We ran rev-vdW-DF2 on r2SCAN+rVV10 geometries on an isolated Pd atom on suspended defect-free graphene, strained 2% biaxially in tension (remark: not checked against measurements) and found that its ΔE‡ for passage through the sheet, relative to the landing site is 9.99 eV.
We ran r2SCAN+rVV10 on single Ti atom on a freestanding h-BN monolayer with a tetravacancy made by removing one boron atom and its three nearest neighbours (remark: not checked against measurements; the top is a crossing of two electronic states; leaving the opening costs more) and found that its ΔE‡ for passage through the sheet, relative to the landing site is 0.04 eV.
We ran HSE06-D3(BJ) on r2SCAN+rVV10 geometries on one H atom on free-standing graphene with a single C vacancy (remark: r2SCAN+rVV10 missed the one such barrier measured; only between two bound sites, not for getting free; leaving the opening costs more; partly strain, at r2SCAN+rVV10's lattice constant) and found that its activation barrier for migration from the landing site through the 2D layer is 0.46 eV.
We ran RPBE on r2SCAN+rVV10 geometries on one Fe atom on a free-standing octahedral (1T) PtSe2 monolayer missing one Se atom from the upper face and a nearest Se atom from the lower face (remark: not checked against measurements; leaving the opening costs more) and found that its ΔE‡ for passage through the sheet, relative to the landing site is 0.55 eV.
We ran HSE06+rVV10 on r2SCAN+rVV10 geometries on one Sn atom on free-standing nanoporous graphene with a H-terminated one-ring pore (6 C atoms removed, 6 rim atoms each bonded to one H) (remark: not checked against measurements) and found that its ΔE‡ for passage through the sheet, relative to the landing site is 1.82 eV.
We ran rev-vdW-DF2 on r2SCAN+rVV10 geometries on single Ag atom on S-deficient freestanding monolayer 1H-WS2, one S atom removed from the top surface (remark: not checked against measurements) and found that its Ea for penetration of the sheet from above, from the landing site is 6.83 eV and its Eb(bottom→top) through the sheet, referenced to the landing site is 5.44 eV.
We ran rev-vdW-DF2 on r2SCAN+rVV10 geometries on single Ta atom on suspended h-BN monolayer with a tetravacancy centred on one N whose 6 edge atoms are substituted by O (remark: not checked against measurements) and found that its ΔE‡ for passage through the sheet, relative to the landing site is 0.53 eV and its penetration barrier through the sheet from the most stable site is 0.61 eV.
We ran RPBE on r2SCAN+rVV10 geometries on one potassium atom on an unsupported 1H-WS2 monolayer with a pair of sulfur vacancies stacked directly above one another in the two faces (remark: not checked against measurements) and found that its ΔE‡ for passage through the sheet, relative to the landing site is 9.76 eV.
We ran r2SCAN+rVV10 on one Ca atom on suspended single-layer h-BN with a double vacancy (remark: not checked against measurements; leaving the opening costs more) and found that its ΔE‡ for passage through the sheet, relative to the landing site is 2.25 eV.
When one Sb atom on free-standing monolayer graphene with a V2 defect singly H-terminated at all 4 rim sites is calculated with HSE06+rVV10 on r2SCAN+rVV10 geometries (remark: not checked against measurements), the ΔE‡ for passage through the sheet, relative to the landing site is 2.64 eV.
When Mo adatom on free-standing single-layer hexagonal BN with a four-atom vacancy (one N plus its three nearest neighbours) whose 6 rim atoms are singly H-terminated is calculated with rev-vdW-DF2 on r2SCAN+rVV10 geometries (remark: not checked against measurements; assumes that the spin changes freely), the ΔE‡ for passage through the sheet, relative to the landing site is 1.15 eV.
When one hafnium atom on free-standing monolayer 1H-WS2 with one tungsten vacancy is calculated with r2SCAN+rVV10 (remark: not checked against measurements; the atom falls into the opening, which then holds it; leaving the opening costs more), the ΔE‡ for passage through the sheet, relative to the landing site is 0.00 eV.